Simulation summary

With MACE-MPA-0 (machine-learned potential), we obtain for neutral Ptᵢ in Ni₃PtGe₂Si₂ [Pm] (32-atom cell, chemical potentials of the pure elements) a formation energy of 0.47 eV.

With PET-OMat-S (machine-learned potential), we obtain for neutral Cᵢ in ZrHf₃N₄ [Cm] (40-atom cell, chemical potentials of the pure elements) a formation energy of 4.21 eV.

With DFT (PBE), we obtain for neutral Sn_Pd in atokite (SnPd₃) (Pd-rich limit, 32-atom supercell) a formation energy of 2.86 eV.

With DFT-LDA, we obtain for neutral Oᵢ in MoNbS₄ [P6̄m2] (+3% biaxial (0001) strain, 24-atom supercell, elemental reference states) (remark: doubtful: it includes the strain energy of another functional's geometry) a formation energy of -1.20 eV.

With DFT (PBEsol), we obtain for neutral Mo_Te in a sheet of molybdenum ditelluride (Mo-rich limit, 36-atom supercell) a formation energy of 3.88 eV.

Calculations on neutral Cᵢ in Mo₂WTaN₄ [P3m1] (32-atom cell, chemical potentials of the pure elements) with DFT (PBEsol) yield a formation energy of 4.32 eV.

Calculations on neutral Vac_Ba in tetragonal barium titanate [P4mm] (30-atom cell, chemical potentials of the pure elements) with DFT (PBE) yield a formation energy of 8.57 eV.

Calculations on neutral Hᵢ in Zn₂STe [P3m1] (36-atom cell, chemical potentials of the pure elements) with PET-OMat-S (machine-learned potential) (remark: doubtful) yield a formation energy of 1.31 eV.

With rev-vdW-DF2, we obtain for neutral Vac_Ge (site 2 of 2) in GeSi₂C₂Sn [P3m1] (48-atom cell, chemical potentials of the pure elements) (remark: doubtful: it includes the strain energy of another functional's geometry) a formation energy of -1.68 eV.

Calculations on neutral Vac_Ge in Pb₃C₂Ge [P3m1] (24-atom cell, chemical potentials of the pure elements) with DFT (PBE) yield a formation energy of -1.36 eV.

With DFT (PBE), we obtain for neutral Vac_Ge (next to 4 Si) in SnSi₃Ge₄ [Amm2] (-2% biaxial (001) strain, 32-atom supercell, elemental reference states) a formation energy of 3.16 eV.

With PBE+D3, we obtain for a neutral H interstitial in wurtzite ZnTe [P63mc] (36-atom cell, Te-rich) (remark: doubtful: it includes the strain energy of another functional's geometry) a formation energy of 1.97 eV.